polar orthorhombic (Pca21) HfO2 with Ca on 6.25% of the cation sites and compensating vacancies on 3.12% of the O sites, clamped to the polar phase's (111) plane at -2% biaxial strain, in its own lowest orientation, one quasi-random Hf30Ca2O62 cell
functional: r²SCAN+rVV10
mean Bader charge on Ca atoms: 1.57 e
mean Bader charge on Hf atoms: 2.72 e
mean Bader charge on O atoms: -1.36 e